First-principles data

[r2SCAN+D3(BJ)] YbOCl (space group R-3m): V/N = 18.0 Å^3/atom
[HSE06] Au5In2Sn2 (space group P-3m1), at p = 2 GPa: calculated electronic band gap = 0.00 eV
[PET-OMAD-S (machine-learned potential)] Nb3Ru (space group Cmcm): V/N = 16.4 Å^3/atom
[BLYP] AuFeClBr3 (space group P1): largest local magnetic moment (spin contribution) = 3.611 μ_B